Task: estimate the r2SCAN meta-GGA result for a Ga atom (bonded to 4 O; 2.62 Å from the defect) at interstitial H (charge -1; as H on metal; nearest metals Zn at 1.7 Å, Zn at 1.7 Å, Ga at 2.6 Å, Ga at 3.1 Å and In at 3.3 Å) in amorphous In-Ga-Zn oxide (In:Ga:Zn = 1:4:1) (remark: not checked against measurements; a learned potential made the glass; usually not the lowest form at this charge; without the cell's charged background, about 0.2 eV higher per unit of positive charge; with the core hole its sign may differ).
Answer: ΔE_B(Ga 1s, initial state) with respect to the pristine-film Ga average 0.30 eV and initial-state Ga 1s core-level binding energy shift relative to the same atom in the defect-free structure 0.14 eV